DFT results

* MgZrZn6 (Amm2): r2SCAN elastic constant (C44) 19.3 GPa, elastic constant (C55) 52.4 GPa, elastic constant (C66) 61.3 GPa
* AuSr$_2$Ge$_2$ (C2/m, No. 12): r2SCAN states at Fermi level with spin-orbit coupling 0.42 per eV per atom
* CrCoCs$_2$S$_4$ (Fddd, No. 70): r²SCAN+rVV10 energy above hull 0.0 meV/atom, cohesive energy 3.89 eV/atom, density 3.71 g/cm³
* Ga$_3$Pd$_2$Hf$_2$ (C2/m, No. 12): r2SCAN colour CIELAB (L*) 80, colour CIELAB (a*) -2, colour CIELAB (b*) 3, colour CIELAB (C*) 3
* C$_2$H$_5$CdN$_3$O$_5$S (P$\bar{1}$, No. 2): r²SCAN with spin–orbit coupling valence spin splitting 0.00 meV, valence spin splitting coefficient α 0.00 eV Å, conduction spin splitting 0.00 meV, conduction spin splitting coefficient α 0.00 eV Å
* BaAu2GaSn (P4/nmm), 119Sn Mössbauer spectrum: r2SCAN isomer shift against CaSnO3 or SnO2 (Sn) 2.25 mm/s, quadrupole splitting (Sn) 1.19 mm/s, field gradient Vzz (Sn) -14.4 ×10²¹ V/m², field gradient's asymmetry (Sn) 0.00
* Ra$_2$H$_2$Te (I4/mmm, No. 139): r²SCAN+rVV10 energy of formation -1.15 eV/atom
* PbLiRbS$_2$ (C2/m, No. 12): r²SCAN+rVV10 electron mass (along b) 0.22 m_e, electron mass (at 19° from [101]) 0.52 m_e, electron mass (at 9° from [10−1]) 0.74 m_e